[HSE06] BaSrCaLaTe4 (P2/m): density of states within about 0.4 eV of the Fermi energy = 0.286 states/eV per atom, Hill-averaged shear modulus GH = 22.85 GPa, polycrystalline Young's modulus (Hill) = 57.54 GPa, maximum zone-centre vibrational frequency of the computational cell = 177.2 cm⁻¹, excess enthalpy over a mechanical mixture of P2/m Ba2CaLaTe4 and P2/m Sr2CaLaTe4 = 6.004 meV per atom, Poisson's ratio νH in the Hill approximation = 0.259
[r²SCAN] Ti2Nb6GaB7 (Cm), far pair: closest separation of the Ga atom pair = 3.888 Å
[HSE06] Y3MnAl3Ge2 (P-62m, hexagonal) (remark: not the ground state): calculated band gap = 0.00 eV
[LDA] Ni3Cu2Al (P-3m1, trigonal), (0001)-oriented surface, 18.5 Å thick layer: density of states within about 0.2 eV of the Fermi energy = 0.884 states/eV per atom
[r²SCAN] NiCdF6 (R-3), neutral Ni interstitial, 32-atom cell: maximum change in position of a host atom = 0.486 Å
[PBEsol] WAlN2 (P3m1, trigonal), (11-20)-oriented surface, 6.0 Å thick layer: E_surf = 1.85 J/m^2
[HSE06] Au4Cu4Ge (I4/mmm), Ga substituting for Au, 1 in 12: density of states within about 0.4 eV of the Fermi energy = 0.253 states/eV per atom
[HSE06] LaCu2GaGe (I4mm, tetragonal), Sn-for-Ga substitution, substitution level 1/5: density of states within about 0.4 eV of the Fermi energy = 0.294 states/eV per atom
[PBEsol+DMFT] Sr6NbO8 (Fm-3m, cubic): max. long-lived d moment (PM state) = 0.857 μ_B, max. d-shell μ_inst = 1.466 μ_B
[r²SCAN] GdNiAl (P-62m) (remark: doubtful: it includes the strain energy of another functional's geometry): E_f = -0.55 eV per atom
[HSEsol] GdLa2O3 (P-3m1, trigonal), (10-10)-oriented surface, 12.2 Å thick layer: net magnetic moment μ = 1.21 Bohr magnetons per atom
[r²SCAN] Nb2CoNi3 (P6_3/mmc, hexagonal), (10-10)-oriented surface, 8.2 Å thick layer: density of states within about 0.2 eV of the Fermi energy = 0.858 states/eV per atom, near-EF spin polarization = -20.70 %, maximum local spin moment = 1.742 μ_B
[LDA+SOC] CaLaAl2Si2 (P-3m1), Na substituting for Ca, 1 in 4: density of states within about 0.4 eV of the Fermi energy = 0.445 states/eV per atom
[r²SCAN] Au2Zn3 (P-3m1, trigonal): lattice parameter along the a axis = 4.302 Å, length of lattice vector c = 5.359 Å, D_calc = 11.41 g/cc, average nearest-neighbor distance = 2.568 Å, separation of the closest pair of atoms = 2.550 Å
[HSE06] Ag3GaAl2 (Pmmn), (010) surface, 17.5 Å film: work function = 4.00 eV
[PBEsol] Pt2PdNi4 (R3m, rhombohedral), (11-20)-oriented surface, 5.3 Å thick layer: density of states within about 0.2 eV of the Fermi energy = 1.889 states/eV per atom, near-EF spin polarization = -66.28 %, maximum local spin moment = 0.951 μ_B
[HSE06] Ag3TeSe3Br (R3m), As substituting for Se, 1 in 12 (remark: doubtful: it includes the strain energy of another functional's geometry): ΔE_sub = 1.17 eV
[PBEsol] InAlS3 (P6_3/mmc, hexagonal), neutral In vacancy, 30-atom host supercell (remark: doubtful: the moment doesn't fit the electron count, so bands are partly filled on this k-mesh): net spin magnetic moment per cell = 1.677 μ_B, maximum local spin moment = 0.183 μ_B
[r2SCAN+rVV10] CaYSeS (R3m), (11-20) surface, 9.9 Å film: density of states within about 0.2 eV of the Fermi energy = 0.530 states/eV per atom
[HSEsol] HfCoNiIn (F-43m), (110) surface, 8.7 Å film (remark: doubtful: it includes the strain energy of another functional's geometry): E_surf = 2.22 J/m^2
[PBEsol] Ta2CrMn8Al (P3m1), neutral Ta vacancy (next to 3 Al, 12 Mn and 1 Ta), 36-atom cell, from the pure elements: formation energy = 4.38 eV
[PET-OMat-S (machine-learned potential)] Y2RuFe3 (P63/mmc): E_f = -0.12 eV per atom
[PBEsol] Sc4Cu2ZnAl (R-3m, rhombohedral): C33 = 172.4 GPa, C44 = 36.25 GPa, Poisson's ratio νH in the Hill approximation = 0.305, speed of sound (longitudinal, polycrystalline) = 5.507 km s⁻¹, S-wave velocity of the polycrystalline material = 2.917 km s⁻¹, Debye temperature (elastic) = 373.1 K
[MACE-MPA-0 (machine-learned potential)] Hf2ZrTi3Sn3 (Amm2, orthorhombic): S-wave velocity of the polycrystalline material = 2.345 km s⁻¹, Debye temperature (elastic) = 285.7 K
[N12] La3Ni2Ge2 (Immm), (010) surface, 8.6 Å film: work function = 2.28 eV
[SevenNet-0 (machine-learned potential)] VSnS4 (C2/m, monoclinic) (remark: doubtful: it includes the strain energy of another functional's geometry): E_f = -0.56 eV per atom
[r²SCAN] RuIr4 (R-3m), (10-11) surface, 9.3 Å film: density of states within about 0.2 eV of the Fermi energy = 1.102 states/eV per atom
[LDA] Ga4Se3S (Pmn2_1, orthorhombic), neutral Ga vacancy (site 4 of 4), 32-atom host supercell (remark: doubtful): net spin magnetic moment per cell = 0.000 μ_B, maximum local spin moment = 0.000 μ_B
[r2SCAN+D3(BJ)] RhBr3 (C2/m, monoclinic): average volume per atom = 26.1 Å³/atom
[r²SCAN] VRh8, (100) slab, ~8 Å thick ({110} of the parent cubic lattice), outermost Rh replaced by Co (remark: doubtful): density of states within about 0.2 eV of the Fermi energy = 0.994 states/eV per atom, near-EF spin polarization = -32.21 %, maximum local spin moment = 2.186 μ_B
[PBEsol] Sc2InSe (R-3m, rhombohedral): density of states within about 0.4 eV of the Fermi energy = 0.512 states/eV per atom
[rev-vdW-DF2] SnGe3P4 (C2/m, monoclinic): excess enthalpy over a mechanical mixture of R-3m GeP and R-3m SnP = 20.65 meV per atom